Simulation summary

compound & symmetry & system & method & remark & result \\
\hline
Li2BeGeS4 & Pmn21 & - & HSEsol & - & cell volume per atom 18 Å³/atom \\
Cu$_6$Ge$_5$O$_{14}$(CO$_4$) & P1, triclinic & - & r2SCAN+U & - & crystal density 3.60 g cm⁻³; E$_{hull}$ (compound itself excluded from the hull) 94 meV atom⁻¹ \\
(0001)-oriented Be$_{12}$GeSi$_8$B$_3$C$_9$N$_3$ surface & P31m, trigonal & - & DFT (r2SCAN) & - & surface formation energy 1.4 J/m² \\
Rb$_2$BaHfO$_4$ & P2/c, monoclinic & - & r2SCAN+rVV10 & - & crystal density 6.35 g cm⁻³; E$_{hull}$ (compound itself excluded from the hull) 57 meV atom⁻¹; cohesive energy (E$_{coh}$) 5.49 eV/atom \\
Ta$_3$Cd & P4/nmm, tetragonal & - & DFT (r2SCAN) & - & cell volume per atom 19 Å³/atom \\
Ba2BeSb2 & Ibam & elements: metals & r2SCAN+rVV10 & another defect is cheaper & minimum site-exchange energy of two unlike atoms 3.70 eV \\
Ca3Sc4O9 & R3 & - & hybrid DFT (HSE06) & - & theoretical minimum direct band gap 5.99 eV \\
PbLa6O4(PO4)4 & P-1 & - & hybrid DFT (HSE06) & - & theoretical VBM–CBM gap 5.8 eV \\
TlGa$_2$(BO$_3$)$_3$ & Cc, monoclinic & - & r2SCAN+rVV10, averaged at 300 K & - & mean hole effective mass m$_h$* 3.86 m0 \\
Ca$_2$HfO$_3$ & P6$_3$/mmc, hexagonal & - & DFT (r2SCAN) & - & cell volume per atom 13 Å³/atom \\
Ba$_2$SrBeO$_4$ & C2/c, monoclinic & - & G₀W₀@r2SCAN & - & theoretical E$_g$^G₀W₀ 4.87 eV \\
Rb$_3$MnRh$_2$Sn$_4$O$_{14}$ & P-1, triclinic & - & DFT (r2SCAN) & - & shear modulus of elasticity 29 GPa; elastic modulus 77 GPa \\